Calculated properties

Q: What does PBEsol give for the Ge(Al) defect (site 2 of 3) in Al₂S₃ (R-3) (sublattice concentration 1/16) (remark: doubtful: the moment doesn't fit the electron count, so bands are partly filled on this k-mesh)?
A: The net spin magnetization integrated over the cell is 0.501 Bohr magnetons and the maximum spin magnetic moment on a single atom is 0.107 Bohr magnetons.

Task: estimate the HSE12s result for a (100)-oriented W₅NbTa₂ surface (I4/mmm) (t_film = 4.5 Å).
Answer: work function φ 4.72 eV

Task: estimate the r²SCAN result for the Bi(Se) defect in NaCl-type CdSe (sublattice concentration 1/16).
Answer: unit-cell parameter a 5.730 Å, ⟨d⟩ from the doped site to its 6 NNs 2.988 Å and volume change per atom 2.375 %

Q: What does PET-OMAD-S (machine-learned potential) give for a (10-10)-oriented Ga₃ZnY₃Ge₂ surface (P-62m) (t_film = 12.2 Å)?
A: The E_surf is 1.01 J m-2.

Q: What does HISS give for a (110)-oriented Zn₂CoSc₃ surface (P4/mmm) (t_film = 9.0 Å) (remark: doubtful: it includes the strain energy of another functional's geometry)?
A: The E_surf is 1.62 J m-2.

Q: What does PBEsol give for the Ge(Si) defect in SnMg₂SiN₄ (I-42m) (sublattice concentration 1/5)?
A: The substitution energy E_sub is 2.31 eV.

Q: What does SG4 give for the V(Al) (q = 0) defect in AlAg₅ (P4/mmm) (silver-rich, 24 atoms/cell) (remark: doubtful)?
A: The defect formation enthalpy ΔHf is 0.79 eV.

Task: estimate the PBEsol result for Mg2Nb2O7 (C2/m).
Answer: ΔHf -2.74 eV atom⁻¹

Task: estimate the HSE06 result for a (010)-oriented Ga₂InP₂Sb surface (Imm2) (t_film = 10.3 Å).
Answer: theoretical energy gap 0.72 eV

Task: estimate the HSE12 result for CsRbTe3 (Cmc21).
Answer: theoretical energy gap 1.54 eV

Task: estimate the PET-OMat-S (machine-learned potential) result for the Li(Mg) defect in Bi₂Mg₂NaRb (P4mm) (sublattice concentration 1/8).
Answer: substitution energy E_sub 0.04 eV

Q: What does LDA give for Pb substituting for In in AgInTe2 (I-42d) (1 in 8) (remark: doubtful: it includes the strain energy of another functional's geometry)?
A: The substitution energy E_sub is 0.87 eV.